## LiHfPdIn (space group F-43m)
r2SCAN results
electron density of states mass: 2.3 m_e
effective density of conduction states at 300 K: 9e+19 per cm³
distance to the next conduction band: 1.28 eV
hole mass: 0.56 m_e
hole density of states mass: 3.0 m_e
effective density of valence states at 300 K: 1.3e+20 per cm³

## TiVO4 (space group Cm)
r2SCAN+U results
electron density of states mass: 3.4 m_e
effective density of conduction states at 300 K: 1.6e+20 per cm³
distance to the next conduction band of its spin: 0.49 eV
distance to the conduction bottom of the other spin: 0.41 eV
hole mass: 4.0 m_e
hole density of states mass: 5.0 m_e

## Na₄MnNp₃N₈ (space group P1̄)
r2SCAN results
electron density of states mass: 2.2 m_e
effective density of conduction states at 300 K: 8.2e+19 per cm³
distance to the next conduction band of its spin: 0.11 eV
distance to the conduction bottom of the other spin: 0.18 eV
hole mass: 1.2 m_e
hole density of states mass: 1.8 m_e

## Ba₂TiTe₄ (space group P2₁/m)
r2SCAN+rVV10 results
electron density of states mass: 3.2 m_e
effective density of conduction states at 300 K: 1.4e+20 per cm³
distance to the next conduction band: 0.05 eV
hole mass: 0.75 m_e
hole density of states mass: 2.2 m_e
effective density of valence states at 300 K: 8.2e+19 per cm³